Simulation summary

1. Ti5Ga2 [P21/m], (010) surface: DFT-PBEsol surface energy 2.03 J m-2
2. Mg3Be12Al2N12 [P-31m]: DFT (r2SCAN) formation enthalpy -1.20 eV/atom